Computed values

* SrCrF4 (I4/mcm, tetragonal): r²SCAN+U electron mass (in the ab plane) 2.2 m_e, electron mass (along c) 1.6 m_e
* K3CePa2Te6 (C2/m, monoclinic): r²SCAN+rVV10 formation energy -1.30 eV per atom
* BaCuAgSb2 (I-4m2): r²SCAN+rVV10 plasma frequency 2.58 eV, rms Fermi velocity 4.70 ×10⁵ m/s, resistivity times mean free path 38.7 ×10⁻¹⁶ Ω m², lowest plasma frequency 2.57 eV, highest plasma frequency 2.59 eV, resistivity times mean free path along best axis 35.4 ×10⁻¹⁶ Ω m²
* La2Mg3Ag (Pmm2, orthorhombic): r2SCAN resistivity times mean free path along worst axis 33.6 ×10⁻¹⁶ Ω m²